Task: estimate the r2SCAN+rVV10 result for monoclinic (P21/c) HfO2 with Y on 3.12% of the cation sites and V on 3.12% of the cation sites (stress-free, one quasi-random Hf30YVO64 cell) (remark: not checked against measurements).
Answer: shortest axis of the pseudocubic unit cell 5.089 Å, middle pseudocubic lattice parameter 5.182 Å and maximum pseudocubic lattice parameter 5.260 Å

Task: estimate the DFT-PBEsol result for antipolar orthorhombic (Pbca) ZrO2 with Sr on 3.12% of the cation sites and Nb on 6.25% of the cation sites (stress-free, one quasi-random Zr29Nb2SrO64 cell) (remark: not checked against measurements).
Answer: shortest axis of the pseudocubic unit cell 5.027 Å, middle pseudocubic lattice parameter 5.081 Å and maximum pseudocubic lattice parameter 5.252 Å

Task: estimate the r2SCAN+rVV10 result for non-polar orthorhombic (Pbcn) Hf0.5Zr0.5O2 with Se on 1.56% of the anion sites (zero pressure, one Hf16Zr16O63Se SQS) (remark: not checked against measurements).
Answer: shortest axis of the pseudocubic unit cell 4.990 Å, middle pseudocubic lattice parameter 5.211 Å and maximum pseudocubic lattice parameter 5.675 Å

Task: estimate the DFT-r2SCAN result for antipolar orthorhombic (Pbca) ZrO2 co-doped with 6.25 cat.% Sc and 6.25 cat.% V (zero pressure, one Zr28Sc2V2O64 SQS) (remark: not checked against measurements).
Answer: shortest axis of the pseudocubic unit cell 5.014 Å, middle pseudocubic lattice parameter 5.077 Å and maximum pseudocubic lattice parameter 5.240 Å

Q: What does r2SCAN+rVV10 give for antipolar orthorhombic (Pbca) Hf0.5Zr0.5O2 with Sc on 3.12% of the cation sites and P on 3.12% of the cation sites (stress-free, one quasi-random Hf15Zr15ScPO64 cell) (remark: not checked against measurements)?
A: The shortest axis of the pseudocubic unit cell is 5.009 Å, the middle pseudocubic lattice parameter is 5.080 Å and the maximum pseudocubic lattice parameter is 5.251 Å.

Q: What does DFT-PBEsol give for Hf0.5Zr0.5O2:Al (Pca2₁, 6.25% cation-site substitution, 1.56% of O sites vacant for charge balance) (coherent with the (001) plane of the polar phase at +1% biaxial strain, in its own most stable orientation, one SQS supercell (Hf15Zr15Al2O63)) (remark: not checked against measurements)?
A: The shortest axis of the pseudocubic unit cell is 4.990 Å, the middle pseudocubic lattice parameter is 5.065 Å and the maximum pseudocubic lattice parameter is 5.283 Å.

Task: estimate the DFT-r2SCAN result for monoclinic (P21/c) HfO2 with La on 12.5% of the cation sites and compensating vacancies on 3.12% of the O sites (clamped to the polar phase's (001) plane at +2% biaxial strain, in its own lowest orientation, one quasi-random Hf28La4O62 cell) (remark: not checked against measurements).
Answer: shortest axis of the pseudocubic unit cell 5.200 Å, middle pseudocubic lattice parameter 5.209 Å and maximum pseudocubic lattice parameter 5.395 Å

Q: What does DFT-r2SCAN give for Sc/V co-doped orthorhombic Pbcn Hf0.5Zr0.5O2 with 9.38% Sc and 9.38% V on the cation sites (zero pressure, one Hf13Zr13Sc3V3O64 SQS) (remark: not checked against measurements)?
A: The shortest axis of the pseudocubic unit cell is 4.898 Å, the middle pseudocubic lattice parameter is 5.180 Å and the maximum pseudocubic lattice parameter is 5.706 Å.

Q: What does DFT-r2SCAN give for the P21/c monoclinic phase of Hf0.5Zr0.5O2 with Mg dopants at 6.25% of cation sites and charge-neutralizing O vacancies at 3.12% of sites (coherent with the (111) plane of the polar phase at -2% biaxial strain, in its own most stable orientation, one SQS supercell (Hf15Zr15Mg2O62)) (remark: not checked against measurements; the monoclinic phase is strongly distorted)?
A: The shortest axis of the pseudocubic unit cell is 5.066 Å, the middle pseudocubic lattice parameter is 5.151 Å and the maximum pseudocubic lattice parameter is 5.321 Å.

Q: What does DFT-PBEsol give for antipolar orthorhombic (Pbca) HfO2 with Se on 3.12% of the anion sites (stress-free, Hf32O62Se2 cell) (remark: not checked against measurements)?
A: The shortest axis of the pseudocubic unit cell is 5.038 Å, the middle pseudocubic lattice parameter is 5.075 Å and the maximum pseudocubic lattice parameter is 5.261 Å.

Q: What does DFT-r2SCAN give for Al/Ta co-doped orthorhombic Pbcn HfO2 with 6.25% Al and 6.25% Ta on the cation sites (coherent with the (001) plane of the polar phase at 0% biaxial strain, in its own most stable orientation, one SQS supercell (Hf28Al2Ta2O64)) (remark: not checked against measurements)?
A: The shortest axis of the pseudocubic unit cell is 4.991 Å, the middle pseudocubic lattice parameter is 5.256 Å and the maximum pseudocubic lattice parameter is 5.589 Å.

Task: estimate the DFT-r2SCAN result for antipolar orthorhombic (Pbca) HfO2 co-doped with 12.5 cat.% Y and 6.25 cat.% Mo (zero pressure, one Hf26Y4Mo2O64 SQS) (remark: not checked against measurements).
Answer: shortest axis of the pseudocubic unit cell 5.045 Å, middle pseudocubic lattice parameter 5.094 Å and maximum pseudocubic lattice parameter 5.257 Å

Q: What does r2SCAN+rVV10 give for orthorhombic Pca2₁ Hf0.5Zr0.5O2 (coherent with the (011) plane of the polar phase at +1% biaxial strain, in its own most stable orientation, one SQS supercell (Hf16Zr16O64)) (remark: not checked against measurements)?
A: The shortest axis of the pseudocubic unit cell is 5.042 Å, the middle pseudocubic lattice parameter is 5.072 Å and the maximum pseudocubic lattice parameter is 5.303 Å.

Q: What does DFT (LDA) give for antipolar orthorhombic HfO2 (Pbca) with Sr substituting 6.25% of cation sites and 3.12% compensating O-site vacancies, dopants ordered plane by plane into adjacent cation planes perpendicular to the polar phase's c axis (Hf30Sr2O62 supercell, cell shape and volume relaxed to zero stress) (remark: not checked against measurements)?
A: The shortest axis of the pseudocubic unit cell is 4.970 Å, the middle pseudocubic lattice parameter is 5.050 Å and the maximum pseudocubic lattice parameter is 5.191 Å.

Task: estimate the DFT (LDA) result for antipolar orthorhombic (Pbca) ZrO2 co-doped with 6.25 cat.% Sr and 6.25 cat.% Mo (zero pressure, one Zr28Sr2Mo2O64 SQS) (remark: not checked against measurements).
Answer: shortest axis of the pseudocubic unit cell 5.013 Å, middle pseudocubic lattice parameter 5.057 Å and maximum pseudocubic lattice parameter 5.215 Å

Task: estimate the r2SCAN+rVV10 result for Hf0.5Zr0.5O2:Ba (Pca2₁, 3.12% cation-site substitution, 1.56% of O sites vacant for charge balance) (coherent with the (111) plane of the polar phase at +1% biaxial strain, in its own most stable orientation, one SQS supercell (Zr16Hf15BaO63)) (remark: not checked against measurements).
Answer: shortest axis of the pseudocubic unit cell 5.065 Å, middle pseudocubic lattice parameter 5.104 Å and maximum pseudocubic lattice parameter 5.294 Å

Q: What does DFT-PBEsol give for Si/Ce co-doped orthorhombic Pbcn HfO2 with 6.25% Si and 6.25% Ce on the cation sites (zero pressure, one Hf28Si2Ce2O64 SQS) (remark: not checked against measurements)?
A: The shortest axis of the pseudocubic unit cell is 4.942 Å, the middle pseudocubic lattice parameter is 5.136 Å and the maximum pseudocubic lattice parameter is 5.610 Å.

Task: estimate the DFT-HSE06 result for scandium and molybdenum co-doped tetragonal-phase HfO2 (P42/nmc), at 12.5% and 6.25% of cation sites, respectively (zero pressure, one Hf26Sc4Mo2O64 SQS) (remark: not checked against measurements; the tetragonal cell is distorted, and is tetragonal only on average).
Answer: shortest axis of the pseudocubic unit cell 5.056 Å, middle pseudocubic lattice parameter 5.078 Å and maximum pseudocubic lattice parameter 5.176 Å

Task: estimate the DFT-r2SCAN result for antipolar orthorhombic (Pbca) HfO2 with La on 6.25% of the cation sites and compensating vacancies on 1.56% of the O sites (clamped to the polar phase's (001) plane at -1% biaxial strain, in its own lowest orientation, one quasi-random Hf30La2O63 cell) (remark: not checked against measurements).
Answer: shortest axis of the pseudocubic unit cell 5.006 Å, middle pseudocubic lattice parameter 5.130 Å and maximum pseudocubic lattice parameter 5.228 Å

Task: estimate the DFT-PBEsol result for Er-doped antipolar orthorhombic Pbca HfO2 with 6.25% Er on the cation sites and 1.56% charge-compensating O vacancies on the O sites (coherent with the (001) plane of the polar phase at -2% biaxial strain, in its own most stable orientation, one SQS supercell (Hf30Er2O63)) (remark: not checked against measurements).
Answer: shortest axis of the pseudocubic unit cell 4.931 Å, middle pseudocubic lattice parameter 5.135 Å and maximum pseudocubic lattice parameter 5.245 Å

Task: estimate the DFT-r2SCAN result for strontium and tantalum co-doped tetragonal-phase HfO2 (P42/nmc), at 6.25% and 12.5% of cation sites, respectively (zero pressure, one Hf26Ta4Sr2O64 SQS) (remark: not checked against measurements; the tetragonal cell is distorted, and is tetragonal only on average).
Answer: shortest axis of the pseudocubic unit cell 5.098 Å, middle pseudocubic lattice parameter 5.124 Å and maximum pseudocubic lattice parameter 5.155 Å

Q: What does DFT-r2SCAN give for antipolar orthorhombic (Pbca) HfO2 with Sr on 3.12% of the cation sites and compensating vacancies on 1.56% of the O sites (clamped to the polar phase's (001) plane at +2% biaxial strain, in its own lowest orientation, one quasi-random Hf31SrO63 cell) (remark: not checked against measurements)?
A: The shortest axis of the pseudocubic unit cell is 4.948 Å, the middle pseudocubic lattice parameter is 5.136 Å and the maximum pseudocubic lattice parameter is 5.364 Å.

Task: estimate the DFT (LDA) result for HfO2:Lu (Pca2₁, 6.25% cation-site substitution, 1.56% of O sites vacant for charge balance) (coherent with the (001) plane of the polar phase at -2% biaxial strain, in its own most stable orientation, one SQS supercell (Hf30Lu2O63)) (remark: not checked against measurements).
Answer: shortest axis of the pseudocubic unit cell 4.888 Å, middle pseudocubic lattice parameter 5.085 Å and maximum pseudocubic lattice parameter 5.211 Å

Task: estimate the DFT-r2SCAN result for polar orthorhombic (Pca21) ZrO2 with Gd on 12.5% of the cation sites and compensating vacancies on 3.12% of the O sites (clamped to the polar phase's (111) plane at +2% biaxial strain, in its own lowest orientation, one quasi-random Zr28Gd4O62 cell) (remark: not checked against measurements; the best-oriented polar phase is strongly distorted).
Answer: shortest axis of the pseudocubic unit cell 5.169 Å, middle pseudocubic lattice parameter 5.208 Å and maximum pseudocubic lattice parameter 5.346 Å